Compound; Space group; Case; Method; Remark; Result
CuLiS; P6₃/mmc; (0001) in-plane biaxial strain of +3%, no out-of-plane cell relaxation; DFT-r2SCAN; without LO-TO splitting; top zone-centre optical mode 343 cm⁻¹
Sn₂HfPb₃O₉; Cmmm; -; DFT-PBEsol; doubtful; directionally averaged hole effective mass (harmonic mean) 1.724 mₑ
MgAl2H8; -; sheet, +1.5% biaxial strain in its plane; DFT-HSE06; -; ionization energy 8.67 eV
PbZrSr₂O₆; Fm-3m; -; optB88-vdW; -; directionally averaged hole effective mass (harmonic mean) 1.305 mₑ